DFT results

rVV10 gives P incorporated on the C sublattice in NbMo2CN2 (#187) (1 in every 4 substituted) a mean density of states in a window of roughly ±0.4 eV centred on EF of 0.310 states/eV per atom.

MACE-MPA-0 (machine-learned potential) predicts that Al incorporated on the Hg sublattice (site 3 of 6) in ordered HgS0.5Se0.5 (#156) (1 in every 18 substituted) has a ΔE_sub of -1.77 eV.

HSE06+D3(BJ) predicts that the (100) surface of Cd4ZnS3Se2 (Imm2) (6.2 Å film) has a valence band maximum below the vacuum level of 6.43 eV.

DFT (PBEsol) gives the (11-20) HfTaNbC3 surface (#156) (film 9.5 angstroms in thickness) a mean density of states in a window of roughly ±0.2 eV centred on EF of 0.344 states/eV per atom.

r2SCAN meta-GGA gives the (111) surface of diamond-cubic Ge (Fd-3m) (16.6 Å film, hydrogen-capped) a calculated lowest direct bandgap of 0.451 eV.

PBE+D4 gives LaB6 (#221) a mean density of states in a window of roughly ±0.4 eV centred on EF of 0.129 states/eV per atom.

DFT-LDA gives Zn6GaAl3O12 (Cm) (remark: doubtful: it includes the strain energy of another functional's geometry) a ΔHf of -2.29 eV atom⁻¹.

DFT-LDA predicts that a neutral Ag vacancy in cuprite-type Ag2O (#224) (in the silver-rich limit, using a cell of 48 atoms) has a defect formation enthalpy ΔHf of 0.52 eV.

DFT (PBE) predicts that the (0001) Ag3As surface (#194) (film 7.2 angstroms in thickness) has a calculated energy gap of 0.00 eV.

B3LYP gives Mg incorporated on the Al sublattice in delafossite AgAlO2 (#166) (1 in every 7 substituted) a calculated electronic gap between occupied and empty levels of 0.000 eV.

r2SCAN+rVV10 predicts that a two-dimensional (2D) nanosheet of GeSb2SeTe3 (#160) (1-layer-thick film) (remark: doubtful: it includes the strain energy of another functional's geometry) has a ΔHf of -0.06 eV atom⁻¹.

DFT (PBEsol) predicts that Al2CTe (#160) has a lattice constant a of 3.627 Å, a unit cell dimension c of 19.98 Å, a volumetric mass density of 4.237 g cm⁻³, an avg. NN distance rNN of 2.144 Å and a minimum nearest-neighbour distance of 1.937 Å.